{"formula": "tantalum phosphide (TaP)", "sg": "P-6m2", "xc": "DFT (PBEsol)", "DOS near E_F (about ±0.2 eV) [states/eV per atom]": 0.147, "arithmetic mean of the Voigt and Reuss shear moduli [GPa]": 134.0, "E_VRH [GPa]": 333.2, "elastic stiffness constant C11 [GPa]": 310.1, "elastic stiffness constant C12 [GPa]": 125.0, "elastic stiffness constant C13 [GPa]": 170.1}
{"formula": "La2PbHfO6", "sg": "R-3", "xc": "HSE03", "calculated energy gap [eV]": 3.39}